Simulation summary

Calculations on O substituting for P in Ni8In2P (P4/mmm) (1 in 4) with BEEF-vdW yield an electronic density of states near the Fermi level (within about 0.4 eV) of 0.884 states/eV per atom. With r2SCAN, we obtain for Sn_Ti (16-fold site) in Ti4Ni2O (Fd-3m, cubic) (1 in every 16 substituted) an electronic density of states near the Fermi level (within about 0.4 eV) of 0.745 states/eV per atom, a spin polarisation of the electronic states near the Fermi level of 11.29 %, a total magnetic moment per cell of 9.143 μB and a largest single-site spin moment (m_max) of 0.430 μB. With r2SCAN, we obtain for Au_Ag in La2AgCu (Pmn2_1, orthorhombic) (1 in every 8 substituted) an electronic density of states near the Fermi level (within about 0.4 eV) of 0.862 states/eV per atom. Calculations on ZrRhNiIn (F-43m) with optB88-vdW yield an electronic density of states near the Fermi level (within about 0.4 eV) of 0.795 states/eV per atom. With PBEsol, we obtain for Ag_Pd (site 2 of 4) in YV2Pd9 (P4/mmm, tetragonal) (1 in every 18 substituted) an electronic density of states near the Fermi level (within about 0.4 eV) of 0.743 states/eV per atom, a spin polarisation of the electronic states near the Fermi level of 72.64 %, a total magnetic moment per cell of 4.464 μB and a largest single-site spin moment (m_max) of 1.204 μB. Calculations on La2Au4Ga3Sb (P-4m2, tetragonal) with HSE12 yield an electronic density of states near the Fermi level (within about 0.4 eV) of 0.378 states/eV per atom. Calculations on V_Cu^0 (site 4 of 5) in NiCu7 (P2/m, monoclinic) (32-atom supercell) with HSE06 yield an electronic density of states near the Fermi level (within about 0.4 eV) of 0.281 states/eV per atom. Calculations on Mo substituting for Nb in NbPdCu4 (F-43m) (1 in 4) with HSE06 yield an electronic density of states near the Fermi level (within about 0.4 eV) of 0.454 states/eV per atom. Calculations on P_Se (site 1 of 4) in 6R-tantalum(IV) selenide (1 in every 16 substituted) with rev-vdW-DF2 (remark: doubtful: the cells may differ in a second way, such as a distortion that only some of them made, so their differences needn't come from the stated change) yield an electronic density of states near the Fermi level (within about 0.4 eV) of 0.521 states/eV per atom. Calculations on V_Ga^0 in Ta2IrGa3 (P6_3/mmc, hexagonal) (36-atom supercell) with r2SCAN (remark: doubtful: the average over energy may be far from the value at the Fermi level itself, and can even change the other way) yield an electronic density of states near the Fermi level (within about 0.4 eV) of 0.497 states/eV per atom. Calculations on V_Cr^0 in CrPd5P (P4/mmm, tetragonal) (28-atom supercell) with PBEsol+SOC yield an electronic density of states near the Fermi level (within about 0.4 eV) of 0.661 states/eV per atom, a total magnetic moment per cell of 8.896 μB, a largest single-site spin moment (m_max) of 2.975 μB and a highest atom-resolved orbital moment mL in absolute value of 0.038 μB. With r2SCAN+D3(BJ), we obtain for Nb_Ge in A15 Mo3Ge (Pm-3n, cubic) (25% Nb substitution) an electronic density of states near the Fermi level (within about 0.4 eV) of 0.536 states/eV per atom. Calculations on O_i^0 in Ti2Pt9Ge (P4/mmm, tetragonal) (24-atom supercell) with PBEsol yield an electronic density of states near the Fermi level (within about 0.4 eV) of 0.596 states/eV per atom. With HSE06, we obtain for Ta substituting for Nb (5-fold site) in BaNb4O6 (Cmmm) (1 in 12) an electronic density of states near the Fermi level (within about 0.4 eV) of 0.159 states/eV per atom. Calculations on Tl_Al (12-fold site) in Au7Al5 (C2/m, monoclinic) (1 in every 15 substituted) with MS-B86bl yield an electronic density of states near the Fermi level (within about 0.4 eV) of 0.280 states/eV per atom. With MS0, we obtain for Li_Mg (12-fold site) in Mg8LaZn4 (C2/m, monoclinic) (1 in every 16 substituted) (remark: doubtful) an electronic density of states near the Fermi level (within about 0.4 eV) of 0.353 states/eV per atom.